Formula  Space group  Method  Result
Zn<sub>2</sub>(PO<sub>4</sub>)(OH) (zinc hydroxyphosphate)  P-1, triclinic  r²SCAN  Zn root mean square displacement (1D RMSD) at 298 K 0.094 Å; H root mean square displacement (1D RMSD) at 298 K 0.162 Å; P root mean square displacement (1D RMSD) at 298 K 0.073 Å; O root mean square displacement (1D RMSD) at 298 K 0.094 Å
Mg<sub>5</sub>ZnN<sub>4</sub>  Pmmn, orthorhombic  r²SCAN  Mg root mean square displacement (1D RMSD) at 298 K 0.078 Å; Zn root mean square displacement (1D RMSD) at 298 K 0.078 Å; N root mean square displacement (1D RMSD) at 298 K 0.073 Å
CaAl<sub>2</sub>Si<sub>2</sub>O<sub>8</sub> (CAS2)  P-3c1, trigonal  r²SCAN  Ca root mean square displacement (1D RMSD) at 298 K 0.085 Å; Al root mean square displacement (1D RMSD) at 298 K 0.070 Å; Si root mean square displacement (1D RMSD) at 298 K 0.068 Å; O root mean square displacement (1D RMSD) at 298 K 0.087 Å
langasite-type SNGS  -  r²SCAN  Sr root mean square displacement (1D RMSD) at 298 K 0.087 Å; Ga root mean square displacement (1D RMSD) at 298 K 0.074 Å; Nb root mean square displacement (1D RMSD) at 298 K 0.071 Å; Si root mean square displacement (1D RMSD) at 298 K 0.072 Å; O root mean square displacement (1D RMSD) at 298 K 0.097 Å
β-cobalt tetraborate  -  r2SCAN+U  Co root mean square displacement (1D RMSD) at 298 K 0.066 Å; B root mean square displacement (1D RMSD) at 298 K 0.057 Å; O root mean square displacement (1D RMSD) at 298 K 0.060 Å
CaMg<sub>2</sub>AsP  P3m1, trigonal  r²SCAN  Ca root mean square displacement (1D RMSD) at 298 K 0.096 Å; Mg root mean square displacement (1D RMSD) at 298 K 0.093 Å; As root mean square displacement (1D RMSD) at 298 K 0.083 Å; P root mean square displacement (1D RMSD) at 298 K 0.083 Å
SrO<sub>2</sub> (strontium peroxide)  C2/c, monoclinic  r²SCAN  Sr root mean square displacement (1D RMSD) at 298 K 0.087 Å; O root mean square displacement (1D RMSD) at 298 K 0.102 Å
Ca<sub>3</sub>CuRhO<sub>6</sub>  C2/c, monoclinic  r²SCAN  Ca root mean square displacement (1D RMSD) at 298 K 0.081 Å; Cu root mean square displacement (1D RMSD) at 298 K 0.078 Å; Rh root mean square displacement (1D RMSD) at 298 K 0.059 Å; O root mean square displacement (1D RMSD) at 298 K 0.088 Å
β-gallium oxide  C2/m, monoclinic  r²SCAN  Ga root mean square displacement (1D RMSD) at 298 K 0.063 Å; O root mean square displacement (1D RMSD) at 298 K 0.072 Å
CrB-type tantalum monoboride  -  r²SCAN  Ta root mean square displacement (1D RMSD) at 298 K 0.041 Å; B root mean square displacement (1D RMSD) at 298 K 0.060 Å
Ta2C  Pnma  r²SCAN  Ta root mean square displacement (1D RMSD) at 298 K 0.047 Å; C root mean square displacement (1D RMSD) at 298 K 0.057 Å
KCr<sub>3</sub>S<sub>5</sub>  C2/m, monoclinic  r²SCAN  K root mean square displacement (1D RMSD) at 298 K 0.137 Å; Cr root mean square displacement (1D RMSD) at 298 K 0.075 Å; S root mean square displacement (1D RMSD) at 298 K 0.081 Å
AgZn<sub>2</sub>AlSe<sub>4</sub>  I-42m, tetragonal  r²SCAN  Ag root mean square displacement (1D RMSD) at 298 K 0.154 Å; Zn root mean square displacement (1D RMSD) at 298 K 0.120 Å; Al root mean square displacement (1D RMSD) at 298 K 0.101 Å; Se root mean square displacement (1D RMSD) at 298 K 0.105 Å
SnGe<sub>7</sub>Te<sub>8</sub>  R3m, rhombohedral  r2SCAN+rVV10  Sn root mean square displacement (1D RMSD) at 298 K 0.113 Å; Ge root mean square displacement (1D RMSD) at 298 K 0.121 Å; Te root mean square displacement (1D RMSD) at 298 K 0.106 Å
MnGe(BO<sub>3</sub>)<sub>2</sub>  R-3, rhombohedral  r2SCAN+U  Mn root mean square displacement (1D RMSD) at 298 K 0.075 Å; Ge root mean square displacement (1D RMSD) at 298 K 0.056 Å; B root mean square displacement (1D RMSD) at 298 K 0.065 Å; O root mean square displacement (1D RMSD) at 298 K 0.070 Å
PdB<sub>2</sub>O<sub>4</sub>  I-42d, tetragonal  r²SCAN  Pd root mean square displacement (1D RMSD) at 298 K 0.054 Å; B root mean square displacement (1D RMSD) at 298 K 0.058 Å; O root mean square displacement (1D RMSD) at 298 K 0.061 Å